First-principles data

Compound  Symmetry  Case  Theory  Remark  Result
Cu4SnN4  P-43m  -  PBEsol  -  DOS within ~0.4 eV of E_F 0.708 states/eV per atom
Cd2NF  R-3m  neutral fluorine vacancy, simulation box of 28 atoms  PBEsol  doubtful  DOS within ~0.4 eV of E_F 0.139 states/eV per atom
Ta3Al5  P4/mmm  neutral tantalum vacancy (site 3 of 3), simulation box of 32 atoms  PBE  -  DOS within ~0.4 eV of E_F 0.385 states/eV per atom
Co3Ir  P63/mmc  palladium substitutional on iridium, 1/6 substitution  LAK  -  DOS within ~0.4 eV of E_F 0.721 states/eV per atom; spin polarization near E_F -64.47 %; M_tot per cell 40.11 μ_B; maximum atom-resolved spin moment 2.058 μ_B
W2HfTiO8  Pmmm  -  r²SCAN  -  DOS within ~0.4 eV of E_F 0.441 states/eV per atom
ordered Sn0.25Ge0.375Si0.375  P1  -  PBEsol  -  DOS within ~0.4 eV of E_F 0.074 states/eV per atom
AgCu4Al5  Cm  neutral antisite silver on the copper sublattice (next to 2 Ag, 7 Al and 3 Cu), simulation box of 30 atoms  PBEsol  -  DOS within ~0.4 eV of E_F 0.202 states/eV per atom
ordered TaW0.5Mo0.5  C2/m  bismuth substitutional on tungsten, 20% Bi substitution  PBE  -  DOS within ~0.4 eV of E_F 0.703 states/eV per atom
Ta2Nb2CN3  P3m1  neutral tantalum vacancy (next to 6 N), simulation box of 32 atoms  r²SCAN  -  DOS within ~0.4 eV of E_F 0.307 states/eV per atom
Ru2Al3  I4/mmm  gallium substitutional on aluminum (next to 9 Al and 5 Ru), 16.7% Ga substitution  PW91  -  DOS within ~0.4 eV of E_F 0.355 states/eV per atom
HfNbCN  R3m  neutral niobium vacancy, simulation box of 28 atoms  PBEsol  -  DOS within ~0.4 eV of E_F 0.254 states/eV per atom
CsCl-type HfRu  -  -  PBE  -  DOS within ~0.4 eV of E_F 0.276 states/eV per atom; polarization-averaged intraband plasma energy 4.178 eV; direction-averaged ρλ 22.58 10⁻¹⁶ Ω m²